Simulation summary

r2SCAN+rVV10 gives monoclinic Ba2SbO2SBr in P2_1/m a field gradient Vzz (Br) of -1.77 ×10²¹ V/m², a field gradient's asymmetry (Br) of 0.86, a quadrupole coupling size (Br) of 13.2 MHz and a highest NQR line (Br) of 7.38 MHz.

r2SCAN+rVV10 predicts that triclinic Re4O9Cl8 in P-1 has an energy of formation of -1.32 eV/atom.

DFT (r2SCAN) predicts that tetragonal Y4Rh3Cu in P4/mmm has an interband ε2 (0.5 eV) of 72, an interband ε2 (0.75 eV) of 45, an interband ε2 (1 eV) of 24, an interband ε2 (1.25 eV) of 18, an interband ε2 (1.5 eV) of 14 and an interband ε2 (2 eV) of 8.9.

DFT (r2SCAN) predicts that monoclinic Hf7As4 in C2/m has an elastic constant (C44) of 108 GPa, an elastic constant (C55) of 83.7 GPa, an elastic constant (C66) of 102 GPa, an elastic constant (C15) of -0.8 GPa, an elastic constant (C25) of 4.9 GPa and an elastic constant (C35) of -2.5 GPa.